First-principles data

Compound	Space group	System	Theory	Remark	Step formation energy per period [meV]	Step formation energy per length [meV/Å]
Rh	#225	step edge parallel to [001] between (110) terraces, no reconstruction, monolayer-high, from the (430) vicinal surface with 9.3 Å wide terraces	PBEsol	the same calculation in r2SCAN+rVV10 missed its lab check; not converged with the slab's thickness or the k-mesh	289	76.5
Co	#225	step edge parallel to [011] between (100) terraces, no reconstruction, monolayer-high, from the (5 -1 1) vicinal surface with 6.1 Å wide terraces	LDA on rescaled PBEsol geometries	the same calculation in r2SCAN+rVV10 missed its lab check	225	92.7
Ni	Fm-3m	A step (close-packed, with a square microfacet) on the (111) surface, unreconstructed, one layer high, from the vicinal (223) surface with terraces 9.9 Å wide	r2SCAN+rVV10 on rescaled PBEsol geometries	this method missed its lab check	473	192.8